Computed values

HSE gives Mo on C's site in C [Fd-3m] (charge -1, spin 1/2, about D2d symmetry, nucleus: C with 4 C at 1.53 to 1.55 Å, 4.38 Å from the atom with the most spin, mean of 4 alike) an isotropic HFCC for ¹³C of 2.48 MHz, an anisotropic ¹³C HFC A_aniso (A∥ = A_iso + 2A_aniso) of 0.24 MHz and a local spin population from Voronoi analysis of 0.001 electrons.
PBEsol on HSE06 geometries gives Sc_{Si}-B_{Si} in 4H-SiC (4H polytype, charge -1, spin 1/2, on the hexagonal site of Si and the quasi-cubic site of Si, about Cs symmetry, nucleus: C with 4 Si at 1.87 to 1.90 Å, 2.81 Å from the atom with the most spin, mean of 2 alike) an isotropic HFCC for ¹³C of 12.4 MHz, an anisotropic ¹³C HFC A_aniso (A∥ = A_iso + 2A_aniso) of 5.58 MHz and a local spin population from Voronoi analysis of 0.051 electrons.
PBEsol on HSE06 geometries predicts that Ti_{Hf}-C_{O} in baddeleyite-type HfO2 (charge +1, spin 1/2, on the O site with 3 Hf at a mean 2.08 Å, about C1 symmetry, nucleus: C with 1 O at 1.39 Å, 1 Ti at 1.96 Å and 2 Hf at 2.36 to 2.68 Å, part of the defect and with the most spin) (remark: this charge is never the stable one) has an isotropic HFCC for ¹³C of 42.2 MHz, an anisotropic ¹³C HFC A_aniso (A∥ = A_iso + 2A_aniso) of 46.4 MHz and a local spin population from Voronoi analysis of 0.518 electrons.
HSE predicts that C on O's site next to W on Hf's site in HfZrO4 [Pc] (polar orthorhombic phase, Hf and Zr in alternate (001) planes, charge +1, spin 1/2, on the O site with 2 Hf and 1 Zr at a mean 2.11 Å, about C1 symmetry, nucleus: C with 1 W at 1.85 Å, 1 Hf at 2.36 Å and 1 Zr at 2.36 Å, part of the defect and with the most spin) (remark: this charge is never the stable one) has an isotropic HFCC for ¹³C of 30.1 MHz, an anisotropic ¹³C HFC A_aniso (A∥ = A_iso + 2A_aniso) of 43.8 MHz, a local spin population from Voronoi analysis of 0.525 electrons, a N_s↑ − N_s↓ in the atom's PAW sphere of 0.013 electrons and a net p-electron spin within the atom's projector augmented-wave sphere of 0.251 electrons.
r2SCAN on HSE06 geometries gives Ca_{Al}-C_{O} in α-Al2O3 [No. 167] (charge 0, spin 1/2, about C1 symmetry, nucleus: C with 1 O at 1.51 Å, 3 Al at 1.91 to 2.14 Å and 1 Ca at 2.31 Å, part of the defect and with the most spin) (remark: this charge is never the stable one; in a test radical the isotropic part was over 25% off the all-electron value) an isotropic HFCC for ¹³C of 114 MHz and an anisotropic ¹³C HFC A_aniso (A∥ = A_iso + 2A_aniso) of 70.0 MHz.